Simulation summary

DFT-PBE gives Al substituting for Ge in a sheet of GeGaSbTe4 (1 in 4) (remark: doubtful: it includes the strain energy of another functional's geometry) a substitution energy of -0.7 eV. DFT-PBE predicts that a sheet of ZrTaSnSe5S has a mean distance to the nearest neighbour of 2.621 Å, a height between the outermost atoms of 3.269 Å, a lattice constant a of 3.688 Å, a lattice constant b of 19.96 Å, a mean distance from S to its 3 nearest neighbours of 2.578 Å and a mean distance from Se to its 3 nearest neighbours of 2.701 Å. DFT (LDA) predicts that Sb substituting for Zr in HfTiZr2O8 [C222] (1 in 6) (remark: doubtful: it includes the strain energy of another functional's geometry) has a substitution energy of 7.3 eV. DFT-PBE predicts that Hg3Zn3Te2SSe3 [P31m] has a highest zone-centre vibration of the computed cell of 261.8 cm⁻¹ and an energy of mixing from HgZnSSe and HgZnTeSe in the P3m1 structure of 0.346 meV/atom. DFT-r2SCAN gives LaLu<sub>5</sub>Sc<sub>2</sub>O<sub>12</sub> [Cm] a volume of 13 Å³ per atom. HSE06@PBE gives B<sub>3</sub>N<sub>2</sub>P [Cm] a computed widest gap near the Fermi level of 1.940 eV and a computed gap between filled and empty levels of 1.940 eV. MACE-MPA-0 (machine-learned potential) predicts that a (110) slab of Mg<sub>4</sub>ZnO<sub>5</sub> [C2/m] (8.5 Å slab) has a surface energy of 2.1 J/m². rev-vdW-DF2 predicts that a nanosheet of boron arsenide [P6<sub>3</sub>/mmc] (3 ML) (remark: doubtful) has a height between the outermost atoms of 7.422 Å. MACE-MPA-0 (machine-learned potential) predicts that Ca<sub>4</sub>CdO<sub>5</sub> [Immm] has a formation energy of -2.7 eV per atom. PET-OMat-S (machine-learned potential) gives InGa<sub>4</sub>Sb<sub>5</sub> [R3m] a formation energy of -0.1 eV per atom. DFT (LDA) predicts that a (001) slab of SnGeO<sub>4</sub> [P2<sub>1</sub>/c] (10.2 Å slab) has an electron affinity of 6.6 eV. HSE03 predicts that a sheet of MoSSe [P-3m1] (2 layers) has an ionization potential of 6.1 eV.